Simulation summary

Rb2CuFeCl6 (I4/mmm)
functional: r2SCANh
V/N: 24 Å³ per atom

monoclinic LiPO₃ (Cc)
functional: r²SCAN
r2SCAN electronic dielectric constant: 2.10

monoclinic Mn₂TiO₆ (C2/m)
functional: r2SCAN+U
calculated smallest valence-to-conduction band separation at the same k-point: 1.74 eV

trigonal CaZn₂As₂ (P3̄m1)
functional: HSE
calculated smallest valence-to-conduction band separation at the same k-point: 1.23 eV
crystallographic density D_x: 5.04 g/cm³
lab value: density 5.06 g/cm³ (CaAl2Si2 type, X-ray density, X-ray diffraction)

CsPt2Hg3 (P6/mmm)
functional: r2SCAN+rVV10
magnetic moment per atom: 0.0 Bohr magnetons per atom

cubic RbVF₆ (F4̄3m)
functional: r2SCAN+rVV10
crystallographic density D_x: 2.85 g/cm³
decomposition energy (negative if stable): 57 meV/atom
cohesion energy: 4.46 eV per atom

Rb2AgCeF6 (P21/c)
functional: r2SCAN+U
crystallographic density D_x: 4.51 g/cm³
decomposition energy (negative if stable): 127 meV/atom

orthorhombic NdMg₅Pt₃ (Amm2)
functional: GGA-PBEsol
ΔH_f: -0.7 eV per atom

orthorhombic LuMg₃Pt₃Sn₂ (Amm2)
functional: GGA-PBE
ΔH_f: -0.7 eV per atom

trigonal CuNiO₂ (P3₁21)
functional: a learned potential, harmonic, on a structure that the potential relaxed and DFT didn't
lowest zone-center optical phonon frequency (MLIP, imaginary shown as negative): 60 cm⁻¹
maximum phonon frequency at Γ from a machine-learned interatomic potential (no NAC): 578 cm⁻¹
lowest phonon frequency at cell-doubling wavevectors from a machine-learning potential (negative if imaginary): 28 cm⁻¹
imaginary soft-mode frequency from an ML potential (most negative value, 0 if none): 0 cm⁻¹
phonon ω_max (MLIP): 578 cm⁻¹
first moment of the normalised phonon DOS from a machine-learned potential: 323 cm⁻¹

cubic Mg₂RuZn (Fm3̄m)
functional: r²SCAN
magnetic moment per atom: 0.0 Bohr magnetons per atom

triclinic S₈I (P1̄)
functional: r2SCAN+rVV10
ΔH_f: 0.0 eV per atom

triclinic PdSe₂Br₆ (P1̄)
functional: HSEsol
magnetic moment per atom: 0.0 Bohr magnetons per atom

tetragonal KFeBr₄ (I4₁/a)
functional: r2SCAN+rVV10
ΔH_f: -1.1 eV per atom

BiZnPd2O6 (Cccm)
functional: r2SCAN+rVV10
V/N: 12 Å³ per atom

Be3BN3 (P63)
functional: r²SCAN
magnetic moment per atom: 0.0 Bohr magnetons per atom

monoclinic Rb₂ScSbSe₄ (P2/m)
functional: HSE
calculated E_gap: 1.8 eV

Li4ZnF6 (R3)
functional: r²SCAN
calculated smallest valence-to-conduction band separation at the same k-point: 6.79 eV

orthorhombic Mn₂OSe (Pna2₁)
functional: r²SCAN
ΔH_f: -1.4 eV per atom

tetragonal RbAgCoF₆ (P4/nmm)
functional: r2SCAN+U
site magnetic moment (max.): 3.05 μ_B
magnetization: 0.00 T
ferromagnetic stabilization energy relative to the lowest competing magnetic order: -147 meV per magnetic atom

monoclinic AgMn(SeO₃)₂ (P2₁/c)
functional: r²SCAN
magnetic moment per atom: 0.0 Bohr magnetons per atom

orthorhombic Ba₄Ni₃O₉ (Imm2)
functional: r2SCAN+U
calculated smallest valence-to-conduction band separation at the same k-point: 1.44 eV

Cd3SeI4 (P1)
functional: HSE
calculated E_gap: 3.0 eV

Re6BeB2 (I4/mcm)
functional: r²SCAN
magnetic moment per atom: 0.0 Bohr magnetons per atom